## half-Heusler PtMnSb(1 1 0)
r2SCAN results
vacuum work function: 4.60 eV